Calculated properties

## cubic ordered Mg₀.₂₅Zn₀.₇₅Se (P4̄3m, no. 215), As_Zn, an ordered alloy, in the growth that favours it most, with chemical potentials relative to the elements of -0.01 eV for As and -1.48 eV for Zn
r²SCAN with HSE06 band edges results
remark: the defect may not keep this charge in a larger cell; an unsure finite-size correction; not checked against measurements
defect formation energy at the valence band maximum (q = +3): 0.18 eV

## V2AlC (P63/mmc), interstitial Ni
PBEsol on r²SCAN geometries results
remark: not checked against measurements
solution energy of Ni relative to bulk Ni: 1.43 eV